First-principles data

| Crystal | Symmetry | Functional | Result |
|---|---|---|---|
| RbCeBr3 | Pnma, orthorhombic | r2SCAN+U | magnetisation μ0M 0.13 T |
| CaYCuZn | P4mm | DFT-r2SCAN | CIELAB lightness 71; a* (CIELAB colour) 5; b* 3; chroma in the CIE L*a*b* colour space 6 |
| Pd12Pt3Al | P4/mmm, tetragonal | DFT-r2SCAN | mean atoms-in-molecules (AIM) basin volume for Pd 15.0 Å³; mean atoms-in-molecules (AIM) basin volume for Pt 17.0 Å³; mean atoms-in-molecules (AIM) basin volume for Al 6.8 Å³ |
| C6H7IN2S | P-1 | r2SCAN+rVV10 | electron effective mass at 15° from the normal to the bc plane 1.8 m0; effective electron mass at 4° to the [011] direction 2.8 m0; effective electron mass at 19° to the [1−11] direction 7.5 m0 |
| Rh2ZrSb | P6_3/mmc, hexagonal | DFT-r2SCAN | D(EF) with spin-orbit interaction 0.54 per eV per atom |
| MgZnNi4O8 | C2/m, monoclinic | r2SCAN+U | hole mass along the b-axis 0.84 m0; hole effective mass at 7° from the c* axis 5.5 m0; mh* (7° from a) 23 m0 |
| Pd5Cu4Ag | P4/mmm | DFT-r2SCAN | palladium 4d density of states at the Fermi energy per eV per palladium atom 0.52; copper 3d density of states at the Fermi energy per eV per copper atom 0.45; silver 4d density of states at the Fermi energy per eV per silver atom 0.082 |
| LaCdSnH | P4/nmm | DFT-r2SCAN | DOS(EF) 0.070 per eV per atom |
| YPb2 | Cmcm | DFT-r2SCAN | reflectivity (450 nm) 56 %; reflectivity (550 nm) 57 %; reflectivity (633 nm) 61 %; reflectivity (650 nm) 63 % |
| SrCa(CO3)2 | C2/c, monoclinic | DFT-HSE06 | theoretical band gap Eg 6.75 eV |
| Rh3Ge2 | P-3m1, trigonal | DFT-r2SCAN | bulk modulus B 193 GPa |
| BiCoSbO6 | P42nm | r2SCAN+U | bismuth 6s density of states at the Fermi energy per eV per bismuth atom 0.001; bismuth 6p density of states at the Fermi energy per eV per bismuth atom 0.001; cobalt 3d density of states at the Fermi energy per eV per cobalt atom 0.15; antimony 5s density of states at the Fermi energy per eV per antimony atom 0.001; antimony 5p density of states at the Fermi energy per eV per antimony atom 0.001; oxygen 2p density of states at the Fermi energy per eV per oxygen atom 0.011 |